Relaxed structures from a DFT study of a Ga dangling bond (backed by three N) near the interface of SiO2 on the polar faces of Al0.25Ga0.75N

They can include metastable forms and reference structures, such as a clean host or a free molecule. Learned potentials proposed many of the starting structures, and made any amorphous part.

A reaction's end (Al20ClGa59H7N75O73Si33), relaxed in HSE06:
268
Lattice="11.4786 0 0 -0.4415 11.4701 0 0.8757 -0.6175 24.9292" pbc="T T T"
N 2.268 8.82 0.437
N 8.46 7.167 0.486
N 4.583 11.04 0.577
N 9.363 4.141 0.671
N 6.205 4.874 0.734
N 3.261 5.697 0.7
N 0.125 6.426 0.685
N 5.391 7.909 0.672
N 0.996 3.373 0.838
N 10.717 9.541 0.827
N 7.74 10.297 0.829
N 1.836 0.392 0.867
N 10.332 1.121 0.924
N 7.181 1.885 0.859
N 4.091 2.678 0.952
Ga 7.991 5.392 1.234
Ga 1.885 7.011 1.243
Ga 10.257 7.692 1.214
Ga 4.059 9.275 1.196
Ga 6.752 0.064 1.33
Ga 3.703 0.827 1.295
Ga 11.116 4.679 1.316
Ga 7.179 8.491 1.292
Al 1.012 10.042 1.263
Al 0.552 1.637 1.449
Ga 8.967 2.377 1.386
Ga 2.746 3.958 1.41
Al 4.981 6.153 1.358
Al 9.446 10.835 1.405
Ga 5.867 3.152 1.487
N 7.984 5.428 3.221
N 1.926 6.988 3.231
N 10.225 7.696 3.188
N 7.109 8.462 3.236
N 4.059 9.204 3.196
N 1.053 9.959 3.18
N 6.722 0.068 3.279
N 3.677 0.835 3.273
N 0.58 1.627 3.313
N 8.919 2.387 3.328
N 2.758 3.978 3.345
N 11.122 4.668 3.263
N 4.956 6.196 3.258
N 9.394 10.771 3.279
N 5.856 3.186 3.399
Ga 0.115 6.46 3.843
Al 5.372 7.965 3.84
Al 2.335 8.734 3.85
Ga 10.729 9.476 3.828
Ga 1.901 0.302 3.85
Ga 10.269 1.102 3.888
Ga 7.156 1.852 3.942
Ga 4.069 2.637 3.928
Ga 0.983 3.422 3.928
Ga 9.341 4.19 3.896
Al 6.267 4.955 3.899
Al 3.213 5.727 3.889
Ga 8.462 7.2 3.864
Ga 7.608 10.252 3.88
Ga 4.523 10.996 3.89
N 5.353 7.999 5.748
N 1.878 0.309 5.801
N 10.252 1.088 5.821
N 9.383 4.193 5.841
N 6.26 4.947 5.795
N 3.175 5.726 5.795
N 0.127 6.426 5.812
N 8.459 7.219 5.812
N 2.346 8.71 5.771
N 10.709 9.482 5.775
N 7.558 10.284 5.832
N 7.126 1.818 5.877
N 4.05 2.629 5.876
N 0.944 3.427 5.867
N 4.536 10.981 5.857
Al 6.704 0.062 6.445
Ga 3.641 0.814 6.442
Ga 0.545 1.596 6.411
Ga 8.919 2.376 6.415
Al 11.12 4.681 6.422
Al 1.865 6.959 6.381
Ga 10.239 7.707 6.419
Al 4.079 9.224 6.418
Ga 0.993 9.988 6.409
Ga 9.363 10.755 6.394
Ga 5.836 3.164 6.468
Ga 2.728 3.939 6.454
Ga 8.016 5.439 6.479
Ga 4.951 6.225 6.478
Ga 7.113 8.483 6.456
N 6.691 0.082 8.337
N 8.909 2.361 8.33
N 11.11 4.648 8.308
N 1.858 6.938 8.27
N 4.108 9.194 8.327
N 9.353 10.741 8.326
N 3.6 0.854 8.405
N 0.561 1.55 8.355
N 5.793 3.196 8.431
N 2.754 3.898 8.43
N 7.954 5.408 8.425
N 10.199 7.716 8.358
N 7.066 8.455 8.414
N 0.983 10.036 8.372
N 4.988 6.221 8.473
Al 1.86 0.322 8.929
Ga 10.22 1.065 8.918
Al 4.069 2.624 8.924
Ga 0.929 3.355 8.945
Ga 0.071 6.448 8.941
Ga 2.318 8.707 8.909
Ga 7.149 1.877 8.988
Ga 9.333 4.142 8.978
Ga 3.191 5.73 9.013
Ga 10.663 9.486 8.988
Ga 7.58 10.252 8.961
Ga 4.501 10.995 8.976
Al 6.249 4.928 9.117
Ga 8.43 7.199 9.061
Al 5.364 7.981 9.119
N 1.847 0.314 10.85
N 10.219 1.081 10.82
N 4.027 2.629 10.826
N 11.562 6.453 10.837
N 2.297 8.663 10.832
N 7.205 1.886 10.923
N 0.93 3.266 10.943
N 9.35 4.072 10.885
N 7.605 10.269 10.875
N 3.124 5.72 11.03
N 8.42 7.194 10.988
N 10.677 9.516 10.979
N 4.466 10.989 10.955
N 6.244 4.906 11.071
N 5.291 8.039 11.088
Ga 2.683 3.898 11.207
Ga 1.006 9.964 11.296
Ga 3.623 0.848 11.359
Ga 6.714 0.098 11.484
Al 0.461 1.482 11.463
Al 8.963 2.339 11.52
Ga 11.101 4.658 11.463
Al 1.753 6.965 11.513
Ga 9.336 10.801 11.508
Ga 5.82 3.072 11.598
Ga 8.095 5.379 11.665
Ga 10.217 7.678 11.688
Ga 7.149 8.519 11.654
Al 3.91 9.28 11.657
Ga 4.933 6.209 11.804
O 11.717 0.909 13.085
O 5.316 2.229 13.145
O 6.903 -0.043 13.25
O 9.335 2.139 13.204
O 11.288 4.873 13.222
H 10.17 7.813 13.206
O 3.096 9.602 13.186
H 2.753 0.747 13.293
H 3.377 1.171 13.415
O 8.649 5.234 13.384
O 7.458 8.947 13.413
O 4.999 6.098 13.625
Cl 1.431 7.248 13.576
O 9.066 11.053 13.65
Si 10.322 1.081 13.898
Si 7.466 10.44 13.995
Si 10.045 5.159 14.187
Si 5.382 2.469 14.735
Si 3.238 9.342 14.798
O 6.505 3.622 14.953
O 3.836 2.851 15.107
Si 4.367 6.394 15.085
O 10.155 6.5 15.142
O 3.873 7.919 15.138
O 4.297 10.496 15.128
O 10.178 3.981 15.288
O 3.119 5.346 15.301
O 10.755 1.467 15.405
O 6.972 10.565 15.533
O 5.838 1.256 15.694
O 1.263 3.32 15.653
Si 2.794 3.852 15.84
O 1.938 9.509 15.784
Si 5.935 -0.333 15.958
Si 11.184 2.949 15.979
O 7.947 5.534 16.087
Si 7.314 4.037 16.279
O 5.352 6.333 16.4
Si 9.121 6.652 16.359
O 8.771 8.244 16.564
O 10.994 9.696 16.713
O 8.324 2.902 16.831
Si 1.065 9.407 17.149
O 3.109 3.832 17.403
Si 9.557 9.387 17.418
O 6.206 4.144 17.463
O 5.184 10.723 17.475
O 10.827 2.975 17.569
O 8.646 10.701 17.735
Si 5.811 5.67 17.82
O 9.689 6.219 17.816
O 1.151 7.968 17.946
Si 9.296 2.904 18.137
O 1.567 10.559 18.203
O 7.124 6.248 18.628
Si 3.258 4.646 18.772
O 4.545 5.634 18.813
O 9.968 8.883 18.906
Si 5.549 -0.375 19.034
O 9.131 1.552 18.983
O 1.966 5.591 18.963
Si 8.655 5.759 18.982
Si 8.611 0.035 19.088
O 8.853 4.149 19.091
O 4.612 0.939 19.211
Si 1.505 7.102 19.291
O 7.049 0.047 19.401
Si 1.797 -0.351 19.717
O 3.463 3.462 19.834
O 4.596 9.768 19.843
O 2.169 1.209 19.913
O 2.737 7.863 20.004
Si 3.639 1.888 20.105
Si 10.097 9.814 20.23
O 11.313 10.858 20.151
O 11.747 6.876 20.34
O 9.097 6.462 20.359
O 8.799 10.743 20.373
Si 3.38 9.154 20.727
O 2.267 10.322 20.785
Si 10.358 7.117 21.123
O 10.243 8.709 21.378
O 4.299 1.922 21.574
O 5.763 -0.242 22.105
O 3.666 8.696 22.27
Si 5.216 1.161 22.63
O 10.194 6.47 22.642
O 5.348 4.2 23.208
O 1.576 7.288 23.221
O 6.16 8.62 23.155
O 11.48 4.231 23.285
O 2.744 4.692 23.325
O 6.407 1.935 23.412
O 10.165 1.9 23.376
O 8.766 4.098 23.367
O 7.409 6.25 23.384
O 1.523 0.862 23.504
O 4.671 6.602 23.529
O 8.734 8.322 23.531
Si 2.692 8.373 23.542
Ga 5.991 10.353 23.519
O 8.174 -0.575 23.573
O 10.309 10.343 23.647
Ga 7.004 3.715 23.715
Ga 1.175 5.553 23.657
Si 8.965 6.742 23.672
O 1.969 9.843 23.674
O 4.104 0.623 23.761
Si 10.187 3.445 23.783
Si 4.191 5.069 23.825
Si 6.147 7.216 23.823
Ga 11.254 0.586 23.871
Si 2.684 -0.078 24.038
Si 8.833 9.841 23.992
H 1.899 2.732 24.744
H 11.542 9.022 24.737
H 8.012 1.241 24.765
H 5.07 2.104 24.871
